When O2 on O/Rh(211) at an O precoverage of 16.9 atoms/nm² (supercell area of 1.07 nm²) is calculated with r²SCAN+rVV10//rev-vdW-DF2 (remark: the same calculation in rev-vdW-DF2 missed its lab check on clean surfaces; the surface itself rearranges; the energy of spin polarization is rev-vdW-DF2's; the layer rearranges into a higher form than its reference, and a lower one may exist; an adsorbed state may be short-lived; it may split as it lands; the layer has a lower arrangement that the search missed; may include a further rebuilding of the surface; the layer is metastable; the slab's lower magnetic state isn't used), the ΔΔE_ads vs. clean surface (positive = weaker binding) is -0.12 eV.
We ran RPBE//rev-vdW-DF2 on SiH4 on Cl/Mo(110) at an Cl precoverage of 8.9 atoms/nm² (supercell area of 1.12 nm²) (remark: the same calculation in rev-vdW-DF2 missed its lab check on clean surfaces; an adsorbed state may be short-lived; it may split as it lands; it binds differently on the clean surface) and found that its ΔΔE_ads vs. clean surface (positive = weaker binding) is 1.94 eV.